With r2SCAN + T-matrix and Boltzmann transport, we obtain for P_i in 4H-silicon carbide (4H polytype, +1 charge state, free-carrier scattering neglected, directionally averaged) (remark: this method missed its lab check on dopants that give free carriers; the defect's scattering is probably a little low; rough, as it's largely extrapolated to long waves) a lattice thermal conductivity at 300 K (1e21 defects/cm³) of 61.9 W/(m K).